- Sr2CaWO6 (Fm-3m): r2SCAN + spin-orbit coupling energy separation of the spin-split valence bands 0.00 meV, spin-splitting parameter α of the valence band 0.00 eV Å, spin splitting of the conduction band 0.00 meV, conduction-band spin-splitting coefficient α 0.00 eV Å